First-principles data

When the Σ41 (540)[001] symmetric tilt grain boundary in diamond-cubic Si is calculated with r2SCAN (remark: may depend on the cell's size), the shortest Si-Si distance is 2.28 Å.